Computed values

Cu<sub>5</sub>Ge in C2/m by r²SCAN+SOC -> near-Fermi-level density of states (DOS, window half-width ≈ 0.2 eV) 0.294 states/eV per atom
rhenium diboride (ReB<sub>2</sub>) in R-3m, (10-10)-plane biaxial strain: -1.6% by DFT (LDA) -> near-Fermi-level density of states (DOS, window half-width ≈ 0.2 eV) 0.274 states/eV per atom